With r²SCAN, we obtain for Li2PtF6 in P42/mnm a rms displacement at 298 K (Li, c) of 0.110 Å, a rms displacement at 298 K (Li, perpendicular to c) of 0.130 Å, a rms displacement at 298 K (Pt, c) of 0.073 Å, a rms displacement at 298 K (Pt, perpendicular to c) of 0.079 Å, a rms displacement at 298 K (F, c) of 0.099 Å and a rms displacement at 298 K (F, perpendicular to c) of 0.118 Å. Calculations on KSmHP₃O₁₀ in #2 with r²SCAN yield a highest polar longitudinal frequency of 2867 cm-1. Calculations on Cs₃ZnH₅ in #140 with r²SCAN yield a rms displacement along one axis at 0 K (Cs) of 0.054 Å, a rms displacement along one axis at 0 K (Zn) of 0.057 Å and a rms displacement along one axis at 0 K (H) of 0.172 Å. With r²SCAN, we obtain for KLuO₂ in #166 (at 600 K) a median free path (heat carriers) of 14 nm, a median speed (heat carriers) of 2.9 km/s and a median lifetime (heat carriers) of 4.2 ps. Calculations on conduction-band electrons in Ba₃Bi₂O₆ in #2 with HSE06 with spin–orbit coupling yield a Seebeck coefficient at 900 K (doping 1e+18 per cm³) of -745 μV/K, a Seebeck coefficient at 900 K (doping 1e+19 per cm³) of -547 μV/K, a Seebeck coefficient at 900 K (doping 1e+20 per cm³) of -349 μV/K and a Seebeck coefficient at 900 K (doping 1e+21 per cm³) of -153 μV/K. With r2SCAN with spin–orbit coupling, we obtain for holes in Mg2Nb2O7 in C2/m a Seebeck coefficient at 600 K (doping 1e+18 per cm³) of 701 μV/K, a Seebeck coefficient at 600 K (doping 1e+19 per cm³) of 503 μV/K, a Seebeck coefficient at 600 K (doping 1e+20 per cm³) of 310 μV/K and a Seebeck coefficient at 600 K (doping 1e+21 per cm³) of 143 μV/K. With r2SCAN+U, we obtain for CaNiGe2O6 in C2/c a vibrational free energy (50 K) of 71 meV/atom, a vibrational free energy (100 K) of 70 meV/atom, a vibrational free energy (200 K) of 62 meV/atom, a vibrational free energy (298 K) of 46 meV/atom, a vibrational free energy (600 K) of -36 meV/atom and a vibrational free energy (1000 K) of -200 meV/atom. Calculations on natrolite (Na₂Al₂Si₃O₁₀·2H₂O) with r²SCAN yield a largest shear thickness coupling k2 of 6.1 %, a largest clamped film e31f of 0.34 C/m² and a largest harvesting figure of 2.8 GPa.